| crystal | space group | case | method | remark | result |
|---|---|---|---|---|---|
| AgCuTl2Cl6 (silver copper thallium chloride) | #139 | Pb(Tl), sublattice concentration 1/8 | DFT (PBEsol) | - | DOS within ~0.4 eV of EF 0.258 states/eV per atom |
| Mg2Sc3Ni3 intermetallic | #193 | Sc(Mg)⁰, cell size N_atoms = 32 | r2SCAN meta-GGA | - | DOS within ~0.4 eV of EF 0.785 states/eV per atom |
| Ti2CSi MAX phase | - | Ga(Si), with 25% gallium | DFT (PBEsol) | - | DOS within ~0.4 eV of EF 0.373 states/eV per atom |
| Mg2PdZn5 intermetallic | #139 | Cu(Mg), sublattice concentration 1/8 | DFT (PBEsol) | doubtful: the k-mesh, or the interpolation on it, may be too coarse | DOS within ~0.4 eV of EF 0.278 states/eV per atom |
| Pd3AuSb8 (palladium gold antimonide) | #148 | - | DFT (PBEsol) | - | V/N 23 Å³ per atom |
| Sc2Mn2CSi2(100) slab | #139 | 5.7 Å slab | r2SCAN meta-GGA | - | net spin moment 0.6 μB/atom |
| In2Ga2BAs5 | #160 | - | HSE06 hybrid DFT | - | DOS within ~0.2 eV of EF 0.027 states/eV per atom |
| Al8C3N4 | #166 | Si(C) (6-fold site), sublattice concentration 1/9 | r2SCAN meta-GGA | - | DOS within ~0.4 eV of EF 0.100 states/eV per atom |
| palladium diselenide | #205 | - | rMS-RPBEl | - | formation energy per atom -0.1 eV/atom |
| dimanganese boride(101) slab | #140 | 7.9 Å slab | DFT (PBEsol) | doubtful | net spin moment 0.6 μB/atom |
| L21 PrAu2In | - | - | LDA+U | doubtful: the run may have ended in a false, metastable or unconverged electronic or spin state | Fermi velocity averaged over the Fermi surface 1.716 10⁵ m/s |
| B6PAs3Sb2 | #156 | V(P)⁰, cell size N_atoms = 48 | PBEsol+SOC | doubtful: the cell, or its vacuum, may be too small for this result | maximum local spin moment 0.313 μ_B |
| Sr2Rh3PtGa4 intermetallic | #115 | - | HSE06 hybrid DFT | - | DOS within ~0.4 eV of EF 0.307 states/eV per atom |
| ordered InAs0.5Sb0.5(100) slab | #129 | 8.5 Å slab | HSE06 hybrid DFT | - | electron work function 4.5 eV |
| Rh3Cu7 intermetallic | #12 | - | PET-OMat-S (machine-learned potential) | without LO-TO splitting | ω_max(Γ) 248 cm^-1 |
| Hg2NbF6 (mercury niobium fluoride) | #162 | (10-10) face, 4.3 Å slab | SevenNet-0 (machine-learned potential) | - | γ_surf 0.1 J/m² |
| Ti2TaAl3 intermetallic | #65 | (010) face, 17.8 Å slab | r2SCAN meta-GGA | - | average nearest-neighbor distance 2.797 Å; geometric slab thickness excluding atomic radii 15.87 Å; minimum interatomic distance 2.771 Å |
| Ti4ZnN2 | Cmcm | neutral Zn vacancy, 42-atom cell, from the pure elements | r2SCAN meta-GGA | - | E_form 1.7 eV |
| Cd4HgSSe4 | #44 | - | DFT (PBEsol) | - | compression modulus 54 GPa |
| CuZrBr6 (copper zirconium bromide) | #5 | H(i)⁰, pure-element reservoirs, 32-atom supercell | r2SCAN+D3(BJ) | - | E_form 0.0 eV |
| MgZn3SeTe3 | #8 | - | r2SCAN+D3(BJ) | doubtful: it includes the strain energy of another functional's geometry | formation energy per atom -0.7 eV/atom |
| NiAg2Zn5 | I4/mmm | (100) surface, 10.0 Å film | DFT (PBEsol) | - | electron work function 4.5 eV |
| vanadium mononitride | #109 | Ni(V), sublattice concentration 1/18 | r2SCAN+rVV10 | - | net spin magnetisation per cell 0.952 μ_B; maximum local spin moment 0.172 μ_B |
| Nb2CN | P-6m2 | neutral Nb vacancy (next to 6 N), 32-atom cell | DFT (PBEsol) | - | DOS within ~0.4 eV of EF 0.404 states/eV per atom |
| MoNi2Si3 (molybdenum nickel silicide) | #160 | (11-20) face, 3.7 Å slab | r2SCAN meta-GGA | - | electron work function 4.7 eV |
| CdHg3ZnTe5 (cadmium mercury zinc telluride) | #160 | Sb(Te) (site 4 of 5), sublattice concentration 1/20 | SG4 | doubtful: it includes the strain energy of another functional's geometry | substitution energy 1.3 eV |
| RhAu4 intermetallic | #87 | - | HSEsol | - | calculated band gap 0.0 eV |
| Sc3PtNi2 intermetallic | #123 | (110) face, 9.0 Å slab | BEEF-vdW | - | DOS within ~0.2 eV of EF 0.623 states/eV per atom |
| Ru3Co2Ni2 intermetallic | #8 | (010) face, 6.4 Å slab | BEEF-vdW | - | net spin moment 0.5 μB/atom |
| WRh2Cu intermetallic | #139 | (100) face, 9.6 Å slab | r2SCAN+SOC | - | electron work function 4.9 eV |
| Pt4In | - | (100) film, about 9 Å thick ({310} on the underlying cubic axes), with Ir for the outermost Pt | DFT (PBEsol) | - | DOS within ~0.2 eV of EF 1.311 states/eV per atom |
| TaWSi4 (tantalum tungsten silicide) | #123 | (110) face, 9.1 Å slab | r2SCAN+SOC | - | DOS within ~0.2 eV of EF 0.555 states/eV per atom |